CCSD(T)//ωB97X-D3(BJ) run on gas-phase dissociative ionization e⁻ + BMe2(OiPr) → BMe2 + OiPr⁺ (rearranged) + 2 e⁻ (remark: not checked against measurements) finished: 0 K thermochemical threshold energy = 11.64 eV
r2SCAN-D4//ωB97X-D3(BJ) run on electron-attachment-induced fragmentation of vapor-phase RuCl(CO)4 into Ru(CO)4⁻ and neutral Cl (remark: not checked against measurements) finished: 0 K thermochemical threshold energy = 0.76 eV
B2GP-PLYP-D3(BJ)//ωB97X-D3(BJ) run on gas-phase dissociative ionization e⁻ + SiMeBr3 → SiMeBr2 + Br⁺ + 2 e⁻ (remark: not checked against measurements) finished: 0 K thermochemical threshold energy = 15.58 eV
B2GP-PLYP-D3(BJ)//ωB97X-D3(BJ) run on gas-phase dissociative ionization e⁻ + GeH3(OtBu) → GeH2(OtBu)⁺ + H + 2 e⁻ (remark: not checked against measurements) finished: 0 K thermochemical threshold energy = 10.31 eV
PBE0-D3(BJ)//ωB97X-D3(BJ) run on gas-phase ion-pair formation e⁻ + Si(iPr)F2 → SiF2⁻ + iPr⁺ + e⁻ (remark: not checked against measurements) finished: 0 K thermochemical threshold energy = 8.50 eV
ωB97M-V//ωB97X-D3(BJ) run on appearance of H⁺ from gaseous BHBr2 under electron impact (co-products: BBr2 + 2 e⁻) (remark: not checked against measurements) finished: 0 K thermochemical threshold energy = 17.92 eV
B2GP-PLYP-D3(BJ)//ωB97X-D3(BJ) run on electron-attachment-induced fragmentation of vapor-phase CF2Br into CFBr⁻ and neutral F (remark: not checked against measurements) finished: 0 K thermochemical threshold energy = 2.70 eV
r2SCAN-D4//ωB97X-D3(BJ) run on gas-phase dissociative electron attachment e⁻ + Ru(CO)3(NCMe) → Ru(CO)3⁻ + MeCN, NCMe: acetonitrile (remark: not checked against measurements) finished: 0 K thermochemical threshold energy = -0.47 eV